First-principles data

crystal  case  functional  remark  mean initial-state chemical shift in O 1s binding energy with respect to the same sites in the defect-free host [eV]
low-density amorphous InGaZnO₄ (4.75 g/cm³)  13 non-hydroxyl O atoms (those within 4 Å of the defect) at interstitial H (charge -1; as a hydroxyl; nearest metals Ga at 2.5 Å, Zn at 2.5 Å, Ga at 2.9 Å, Zn at 2.9 Å and Zn at 3.2 Å)  r2SCAN  not checked against measurements; a learned potential made the glass; metals trap two of the electrons, and in HSE06 such forms are almost never as stable as charge +1; includes a lasting rearrangement of the glass; without the cell's charged background, about 0.2 eV higher per unit of positive charge  -0.12